Cd3Zn3S5Se (P3m1) was studied in r²SCAN, where its calculated minimum direct band gap equals 1.687 eV.
ScGeTe₃ (P-31m, #162) was studied in LDA (remark: doubtful: the gap is so narrow that the bands may be crossed or inverted), where its calculated minimum direct band gap equals 0.537 eV.
AlGaS₂ (Pnma, #62) was studied in DD-r²SCANH, where its calculated minimum direct band gap equals 2.709 eV.
Within GW (G0W0 from HSE06), SnSi₅ (I-4m2, #119) (ε_[001] = +3%, uniaxial) is found to have a calculated minimum direct band gap of 1.130 eV.
Within rVV10, stibnite antimony sulfide (Pnma, #62) (+2% uniaxial deformation along [001], cell otherwise fixed) is found to have a calculated minimum direct band gap of 1.308 eV. In the lab, unstrained Sb2S3 (Pnma) shows a smallest direct gap of 1.72 eV (single crystal, direct, optical absorption).
Within HSEsol, PbCdSeTe (P3m1, #156) (under an applied pressure of 3 GPa) is found to have a calculated minimum direct band gap of 0.350 eV.
Within DD-RSH-CAM, B₃PAsSb (Cm, #8) (ε_[100] = -0.8%, uniaxial) is found to have a calculated minimum direct band gap of 1.644 eV.
Within HSE06, CdMg₃S₄ (P-43m, #215) (-2.25% uniaxial deformation along [001], cell otherwise fixed) is found to have a calculated minimum direct band gap of 3.814 eV.